Calculated properties

With r2SCAN + one-dimensional multiphonon theory with HSE06 coupling, we obtain for Ga on Al's site next to interstitial H in α-Al2O3 (R-3c) (net spin 1 μB at charge -2 and 0 μB at charge -3, in a metastable form at charge -2) (remark: it has rearranged away from the named sites; the pair isn't bound at some charges; such values missed their lab check badly, and real capture can be far faster) a direct multiphonon capture cross-section at 300 K (electron capture at charge -2) of 8.7e-20 cm².
With r2SCAN + one-dimensional multiphonon theory with HSE06 coupling, we obtain for Ga on the P site (GaP) in gallium phosphide GaP (net spin 1 μB at charge -1 and 0 μB at charge -2) (remark: from an extrapolated curve; other routes probably dominate; such values missed their lab check badly, and real capture can be far faster) a direct multiphonon capture cross-section at 300 K (hole capture at charge -2) of 6.2e-22 cm².
With HISS + one-dimensional multiphonon theory with HSE06 coupling, we obtain for a complex of the O vacancy and a substitutional Mg impurity at the In site (VO–MgIn) in c-In₂O₃ (on the In site with 6 O neighbours at a mean 2.19 Å, net spin 1 μB at charge +2 and 0 μB at charge +1, in a metastable form at charge +1) (remark: the host also self-traps holes; from an extrapolated curve; the repulsion is overstated; such values missed their lab check badly, and real capture can be far faster) a direct multiphonon capture cross-section at 300 K (hole capture at charge +1) of 2.3e-21 cm².
With r2SCAN + one-dimensional multiphonon theory with HSE06 coupling, we obtain for a substitutional Cr impurity at the Si site (CrSi) in sinoite (Si₂N₂O) (net spin 2 μB at charge 0 and 3 μB at charge -1) (remark: from an extrapolated curve; other routes probably dominate; such values missed their lab check badly, and real capture can be far faster) a direct multiphonon capture cross-section at 300 K (hole capture at charge -1) of 2.6e-21 cm².
Calculations on Ca on Hf's site next to interstitial H in monoclinic HfO2 (P21/c) (net spin 1 μB at charge 0 and 0 μB at charge -1) with HSE06 + one-dimensional multiphonon theory (remark: one charge is never the lowest (negative U); the host also self-traps holes; from an extrapolated curve; near or past the s-wave limit, so it only shows fast capture; such values missed their lab check badly, and real capture can be far faster) yield a direct multiphonon capture cross-section at 300 K (hole capture at charge -1) of 1e-13 cm², a direct multiphonon capture cross-section at 150 K (hole capture at charge -1) of 9.8e-14 cm², a direct multiphonon capture cross-section at 450 K (hole capture at charge -1) of 1e-13 cm², a direct multiphonon capture coefficient at 300 K (hole capture at charge -1) of 6.9e-07 cm³/s and an activation energy of the capture cross-section near 300 K (hole capture at charge -1) of 0.00 eV.
With HISS + one-dimensional multiphonon theory with HSE06 coupling, we obtain for an interstitial H atom (Hᵢ) in zircon-type ZrSiO₄ (net spin 1 μB at charge 0 and 0 μB at charge -1, in a metastable form at charge 0) (remark: one charge is never the lowest (negative U); one vibration describes it poorly; such values missed their lab check badly, and real capture can be far faster) a direct multiphonon capture cross-section at 300 K (electron capture at charge 0) of 3.7e-15 cm².
Calculations on a complex of a substitutional Mg impurity at the Ga site and a substitutional Li impurity at the Ga site (MgGa–LiGa) in gallium nitride GaN (net spin 1 μB at charge 0 and 2 μB at charge -1, in a metastable form at charge -1) with DD-r2SCAN + one-dimensional multiphonon theory with HSE06 coupling (remark: such values missed their lab check badly, and real capture can be far faster) yield a direct multiphonon capture cross-section at 300 K (electron capture at charge 0) of 4.2e-14 cm².
Calculations on Ag on Ti's site in tetragonal SrTiO3 (I4/mcm) (net spin 2 μB at charge -1 and 1 μB at charge -2) with HSE06 + one-dimensional multiphonon theory (remark: the carrier changes its orbital on the way; depends on the cell's size; may include a distortion of the host itself; other routes probably dominate; depends on where the coupling is taken; such values missed their lab check badly, and real capture can be far faster) yield a direct multiphonon capture cross-section at 300 K (hole capture at charge -2) of 5.4e-17 cm², a direct multiphonon capture cross-section at 150 K (hole capture at charge -2) of 3.6e-17 cm², a direct multiphonon capture cross-section at 450 K (hole capture at charge -2) of 7.4e-17 cm², a direct multiphonon capture coefficient at 300 K (hole capture at charge -2) of 3.5e-10 cm³/s and an activation energy of the capture cross-section near 300 K (hole capture at charge -2) of 0.02 eV.